r²SCAN+rVV10 gives the CuAlCOCl4(001) surface [P-1, no. 2] (top layer Cl, then Cl and CuAlCO, from the bulk band edges) an ionisation energy of 7.66 eV. r2SCAN gives the (001) surface of SrCu4S3 [Cmcm] (ending in SrS over Cu, from the bulk band edges) an ionisation energy of 3.31 eV. HSE06 gives the Ag2CdZn3Ga2S8(010) surface [P1, no. 1] (top layer S, then Ag, from the bulk band edges) an ionisation energy of 6.71 eV. HSE06 gives the Ba2MnS3(001) surface [Pnma, no. 62] (top layer Ba, then S, from the bulk band edges) an ionisation energy of 4.38 eV.